Computed values

low-density amorphous InGaZnO4 (5.53 g/cm³), O atom (bonded to 1 In and 2 Ga; 3.33 Å from the defect) at an O vacancy holding one H (charge -1; as H on metal; the missing O was bonded to 2 In, 1 Ga and 1 Zn; nearest metals Zn at 1.9 Å, Ga at 2.0 Å, In at 2.6 Å, In at 2.8 Å and Ga at 3.2 Å) by DFT (r2SCAN) (remark: such values missed their lab check; a learned potential made the glass; metals trap two of the electrons, and in HSE06 such forms are almost never as stable as charge +1) -> NQCC C_Q for ¹⁷O 4.78 MHz, ηQ 0.81
amorphous Ga2O3, O atom (bonded to 3 Ga; 2.84 Å from the defect) at interstitial H (charge +1; as a hydroxyl; nearest metals Ga at 2.4 Å, Ga at 2.5 Å, Ga at 2.5 Å, Ga at 2.7 Å and Ga at 2.8 Å) by HSE06 on r²SCAN geometries (remark: such values missed their lab check; a learned potential made the glass) -> NQCC C_Q for ¹⁷O 6.10 MHz
amorphous In-Zn oxide (In:Zn = 1:1), O atom (bonded to 4 Zn at 1.88 to 1.99 Å), defect-free, quenched sample 3 by LAK on r²SCAN geometries (remark: such values missed their lab check; a learned potential made the glass) -> NQCC C_Q for ¹⁷O 1.60 MHz
In-Ga-Zn oxide (amorphous, 2:1:2 metal atomic ratio), O atom (bonded to 3 In and 1 Zn; 3.65 Å from the defect) at interstitial H (charge -1; as H on metal; nearest metals Zn at 1.7 Å, In at 1.8 Å, In at 2.4 Å, In at 3.1 Å and Zn at 3.6 Å) by LAK on r²SCAN geometries (remark: such values missed their lab check; a learned potential made the glass; usually not the lowest form at this charge) -> NQCC C_Q for ¹⁷O 1.26 MHz
In-Ga-Zn oxide (amorphous, 3:2:1 metal atomic ratio), O atom (bonded to 2 In and 2 Ga at 2.04 to 2.20 Å), defect-free, quenched sample 2 by HSE06 on r²SCAN geometries (remark: such values missed their lab check; a learned potential made the glass) -> NQCC C_Q for ¹⁷O -2.56 MHz
amorphous In-Ga-Zn oxide (In:Ga:Zn = 1:1:4), O atom (bonded to 2 In, 1 Ga and 1 Zn; to 1 In, 1 Ga and 2 Zn without the defect; 2.71 Å from the defect) at interstitial H (charge +1; as a hydroxyl; nearest metals Zn at 2.5 Å, In at 2.6 Å, Ga at 2.7 Å, In at 2.8 Å and Zn at 2.9 Å) by DFT (r2SCAN) (remark: such values missed their lab check; a learned potential made the glass) -> NQCC C_Q for ¹⁷O 2.26 MHz, ηQ 0.65